Computed values

r2SCAN+rVV10 run on free-standing ZrO2 slab (parent phase: polar orthorhombic Pca21, orientation: (010), cation layers: 6), polar axis c, bare (remark: not checked against measurements) finished: surface stress along the cell's 5.08 Å edge (positive if tensile) = -2.15 N/m, surface stress perpendicular to the cell's 5.08 Å edge (positive if tensile) = 1.10 N/m, magnitude of the shear surface stress along the cell's 5.08 Å edge = 0.01 N/m